Measurements on unstrained AgGaO2 (β, cristobalite structure, Pna21) find a band gap of 2.18 eV. Calculations on α-AgGaO2 [R-3m] (-3% biaxial strain in the (0001) plane, other dimensions held) with HSE06 yield a calculated smallest direct gap of 3.532 eV.
Calculations on LiCa$_{2}$AgI$_{6}$ [R3, #146] with PET-MAD-S 1.6 (machine-learned potential) yield a lowest zone-center optical phonon frequency (negative if imaginary) of 38.45 cm⁻¹.
With r2SCAN+rVV10, we obtain for zirconium disulfide [P6$_{3}$mc, #186] a lowest zone-center optical phonon frequency (negative if imaginary) of 23.69 cm⁻¹.
Calculations on TiAg$_{2}$Sb [P4/mmm, #123] with r2SCAN+SOC yield a calculated bandgap energy of 0.00 eV.
With SG4, we obtain for TiAgIn [F$\bar{4}$3m, #216] a highest phonon frequency at q = 0 for the cell used in the calculation of 225.0 cm⁻¹.
Calculations on TiRhCuGa [F$\bar{4}$3m, #216] with r2SCAN yield an E$_{form}$ of -0.56 eV atom⁻¹.
With r2SCAN, we obtain for chalcopyrite zinc silicon nitride (+1.2% (001) biaxial strain) a calculated bandgap energy of 3.69 eV.
With HSE06, we obtain for Nb$_{3}$Ru [Fm$\bar{3}$m, #225] an electronic density of states near the Fermi level (within about 0.2 eV) of 0.471 states/eV per atom and an average Fermi velocity of 6.256 10⁵ m/s.
Calculations on BaSn$_{2}$O$_{3}$ [C2/c, #15] with r2SCAN yield a shortest center-to-vertex distance in the Ba coordination polyhedron of 2.638 Å and a longest center-to-vertex distance in the Ba coordination polyhedron of 2.703 Å.
With PBEsol, we obtain for sodium yttrium oxide [P6$_{3}$/mmc, #194] (uniaxial [11$\bar{2}$0] strain of +2%) (remark: without LO-TO splitting) a top zone-centre optical mode of 512 cm⁻¹.
With mBEEF, we obtain for ScZn$_{2}$Sb [I4/mmm, #139] a V/N of 19.2 Å3/atom.
With TM, we obtain for AgAl$_{7}$ [P$\bar{1}$, #2] an electronic density of states near the Fermi level (within about 0.2 eV) of 0.351 states/eV per atom.